Calculated properties

crystal & space group & method & reflectivity at 450 nm [%] & reflectivity at 550 nm [%] & reflectivity at 633 nm [%] & reflectivity at 650 nm [%] \\
\hline
triclinic Mg2In2Bi3 intermetallic & P-1 & r2SCAN+rVV10 & 62 & 65 & 64 & 65 \\
orthorhombic Ni5Ga6 intermetallic & Immm & r2SCAN & 40 & 50 & 48 & 48 \\
Ti4SnC2Bi & P-6m2 & r2SCAN & 43 & 49 & 50 & 50 \\
Sr2MgAl2 & Immm & r2SCAN & 53 & 62 & 64 & 65 \\
RhZn5 & Immm & r2SCAN & 51 & 48 & 47 & 47 \\
YMg11Ni & C2/m & r2SCAN & 75 & 72 & 70 & 70 \\
trigonal LaMg2Sb2 (lanthanum magnesium antimonide) & P-3m1 & r2SCAN+rVV10 & 38 & 37 & 31 & 30 \\
orthorhombic BaPdZn2 intermetallic & Cmcm & r2SCAN & 45 & 57 & 61 & 62 \\
orthorhombic LaNi4Ir intermetallic & Cmmm & r2SCAN & 58 & 63 & 64 & 64 \\
tetragonal Ta2Ru5GaB2 (tantalum ruthenium gallium boride) & P4/mbm & r2SCAN & 51 & 52 & 51 & 51 \\
cubic Zr6GaSn intermetallic & Pm-3 & r2SCAN & 54 & 58 & 60 & 60 \\
cubic SrCaMgAl intermetallic & F-43m & r2SCAN & 66 & 65 & 58 & 57 \\
hexagonal Ca3RhIn3Ge2 (calcium rhodium indium germanide) & P-62m & r2SCAN & 46 & 56 & 50 & 48 \\
rhombohedral Mg2B (magnesium boride) & R-3m & r2SCAN & 84 & 84 & 84 & 83 \\
orthorhombic Sr2Au2Al intermetallic & Fdd2 & r2SCAN & 65 & 65 & 67 & 67 \\
tetragonal LaRu2SnP (lanthanum ruthenium tin phosphide) & P4/nmm & r2SCAN & 46 & 51 & 56 & 56 \\
rhombohedral RuIrPd2 intermetallic & R3m & r2SCAN & 70 & 70 & 71 & 71 \\
hexagonal Sr5Si7 (strontium silicide) & P-62m & r2SCAN & 43 & 38 & 34 & 34 \\
monoclinic La3BiNTe & P21/m & r2SCAN+rVV10 & 31 & 31 & 30 & 30 \\
LaPdCu2 & Cmcm & r2SCAN & 51 & 51 & 55 & 56 \\
Mg2Au8Al & Immm & r2SCAN & 68 & 71 & 75 & 76 \\
orthorhombic TiPt2Au intermetallic & Pmmn & r2SCAN & 56 & 55 & 59 & 58 \\
orthorhombic BaPt5Si2 (barium platinum silicide) & Immm & r2SCAN & 49 & 53 & 56 & 56 \\
hexagonal Y3Ge3Si2 & P-62m & r2SCAN & 57 & 54 & 56 & 57 \\